Computed values

compound & symmetry & case & functional & surface formation energy [J m-2] \\
\hline
Li$_{3}$As (lithium arsenide) & Pm$\bar{3}$m & (111) surface, thickness t = 11.4 Å & MACE-MPA-0 (machine-learned potential) & 0.43 \\